Simulation summary

tetragonal CoFe2Ge [P4/mmm] by RPA@PBEsol (remark: doubtful: it includes the strain energy of another functional's geometry) → E_f -0.09 eV atom⁻¹
rhombohedral GaPdBa2 [R3m] by DFT-PBEsol → density of states within about 0.2 eV of the Fermi energy 1.015 states/eV per atom, avg. Fermi velocity v_F 2.904 10⁵ m/s, modulus of rigidity (Hill average) 5.01 GPa, E_Hill 13.69 GPa, second-order elastic constant C11 39.88 GPa, second-order elastic constant C12 29.88 GPa
cubic AlPtFeMn [F-43m] by DFT-r2SCAN (remark: doubtful: the run may have ended in a false, metastable or unconverged electronic or spin state) → theoretical density 10.23 g/cm^3, mean NN distance 2.599 Å, lattice constant a 6.001 Å, mean distance d_avg of the 8 nearest atoms from the Fe site 2.599 Å
tetragonal CuPO2 [I-42d] by HISS (remark: doubtful: it relaxed to a cell whose proportions differ from the given one's by over 8%) → density of states within about 0.2 eV of the Fermi energy 0.206 states/eV per atom
tetragonal NbAlSr2O6 [I4/m] by BEEF-vdW (remark: doubtful) → second-order elastic constant C13 106.3 GPa, second-order elastic constant C33 275.9 GPa, second-order elastic constant C44 119.0 GPa, polycrystalline Poisson's ratio ν (Hill average) 0.237, isotropic aggregate V_P 7.519 km/s, v_t (polycrystal) 4.413 km/s
orthorhombic Al2CuIrAg2 [F222], on the lattice of Ru2IrCuAl2 by vdW-DF-cx → theoretical band gap E_g 0.00 eV
AgIrS2 [R3m], on the lattice of KIrS2 by MVS → theoretical band gap E_g 1.03 eV
monoclinic Ag2B2Te2SSe [C2] by TPSS → E_f 0.06 eV atom⁻¹
cubic perovskite MgRbCl3, +1% biaxial strain in the (110) plane by r²SCAN+D4 → E_strain 1.135 meV/atom, half-trace of the in-plane stress tensor (compression negative) 0.721 GPa
trigonal AlGa2N3 [P3m1], +3% uniaxial strain along [0001] by rVV10 → E_strain 11.04 meV/atom, applied uniaxial stress (σ > 0 for tension) 10.22 GPa
rhombohedral Ga2InBP4 [R3m] by DFT-r2SCAN → theoretical min. direct gap 0.465 eV
Ba2Sr2Pd [P4/mmm] by AM05 → E_f -0.19 eV atom⁻¹